Computed values

At the HSE level, a FeNiZn<sub>2</sub>(110) slab (P4/mmm) (3.7 Å thick) shows a D(E) averaged from about 0.2 eV below to about 0.2 eV above E<sub>F</sub> of 0.291 states/eV per atom and a largest atomic spin magnetic moment of 2.951 μ_B.
According to HSE12, a (010)-oriented slab of Au<sub>6</sub>Ag<sub>5</sub>Sn (thickness ≈ 9 Å, indexed as {11-20} in the underlying hexagonal cell, Pd substituted for the outermost Ag) (remark: doubtful) has a D(E) averaged from about 0.2 eV below to about 0.2 eV above E<sub>F</sub> of 0.252 states/eV per atom.